Computed values

BaInP in Pnma was studied in LDA, where its density of electronic states g(E) within roughly 0.4 eV on either side of the Fermi level equals 0.218 states/eV per atom. Within r2SCAN, a Cu substitutional on Ni (Cu<sub>Ni</sub>) (4-fold site) in Y-Ir-Ni-Ga compound Y<sub>2</sub>IrNi<sub>3</sub>Ga<sub>4</sub> in C222, orthorhombic (on 1 of 9 sublattice sites) is found to have a density of electronic states g(E) within roughly 0.4 eV on either side of the Fermi level of 0.577 states/eV per atom. Within HSE06, an isolated sheet of NbWS<sub>2</sub>Te<sub>2</sub> (remark: doubtful: the cells may differ in a second way, such as a distortion that only some of them made, so their differences needn't come from the stated change) is found to have a density of electronic states g(E) within roughly 0.4 eV on either side of the Fermi level of 0.414 states/eV per atom. the Sc-Cd-Ga compound Sc<sub>4</sub>CdGa<sub>11</sub> in Ama2, orthorhombic (large pair separation) was studied in HSE06, where its density of electronic states g(E) within roughly 0.4 eV on either side of the Fermi level equals 0.283 states/eV per atom. the Ba-La-Au-Zn compound BaLaAu<sub>2</sub>Zn<sub>2</sub> in P-3m1, trigonal was studied in LDA, where its density of electronic states g(E) within roughly 0.4 eV on either side of the Fermi level equals 0.739 states/eV per atom. Within HSE06, C14 Laves phase TaV<sub>2</sub> is found to have a density of electronic states g(E) within roughly 0.4 eV on either side of the Fermi level of 0.666 states/eV per atom. An In substitutional on Si (In<sub>Si</sub>) in Hf<sub>3</sub>Ni<sub>4</sub>Ge<sub>2</sub>Si<sub>2</sub> in C2/m, monoclinic (on 1 of 6 sublattice sites) was studied in HSE06, where its density of electronic states g(E) within roughly 0.4 eV on either side of the Fermi level equals 0.267 states/eV per atom. An Ag substitutional on Cu (Ag<sub>Cu</sub>) in Ba<sub>2</sub>CuO<sub>4</sub> (barium copper oxide) in I4/mmm, tetragonal (on 1 of 5 sublattice sites) was studied in HSE06 (remark: doubtful: the cells may differ in a second way, such as a distortion that only some of them made, so their differences needn't come from the stated change), where its density of electronic states g(E) within roughly 0.4 eV on either side of the Fermi level equals 0.104 states/eV per atom.